formula  space group  functional  hole mass (harmonic mean over directions) [m_e]
Mg2TiGeO6  R3  DFT (LDA)  1.556
rhombohedral Fr4ZnAsP  R3m, no. 160  SCAN  1.058